Calculated properties

| Compound | Space group | System | Method | Result |
|---|---|---|---|---|
| HfPtSi2 | Pmc2_1 | - | DFT-PBEsol | density of electronic states g(E) within roughly 0.2 eV on either side of the Fermi level 0.488 states/eV per atom |
| Fe4P | Pm-3m | - | PW91 | density of electronic states g(E) within roughly 0.2 eV on either side of the Fermi level 1.227 states/eV per atom; spin polarization around the Fermi energy -33.33 %; largest local spin magnetic moment μ_spin 3.147 μ_B |
| NbWGeSi3 | Amm2 | (100)-plane biaxial strain: +3.6%, cell clamped out of plane | DFT-PBEsol | density of electronic states g(E) within roughly 0.2 eV on either side of the Fermi level 0.291 states/eV per atom; ΔE vs. the undeformed cell 55.27 meV per atom; mean biaxial stress (tension positive) 15.68 GPa |
| HgZn3Te4 | Amm2 | uniaxial strain ∥ [010]: -3% | HSE06@PBE | calculated min. direct gap 1.429 eV |
| Mg2GdPt9 | P4/mbm | - | PBE+U | ΔEf -0.54 eV atom⁻¹ |
| GeTiO3 | P4mm | - | mBJ | harmonic average of the effective mass of holes over crystal directions 0.730 m_0 |
| Hf2ZrTiSi4 | Pmm2 | - | PET-OMat-S (machine-learned potential) | ΔEf -0.49 eV atom⁻¹ |
| Ti2CoCu | P4/mmm | +2.25% [100]/[001] shear strain | PET-OMat-S (machine-learned potential) | ΔE vs. the undeformed cell 0.854 meV per atom; stress in shear 0.885 GPa |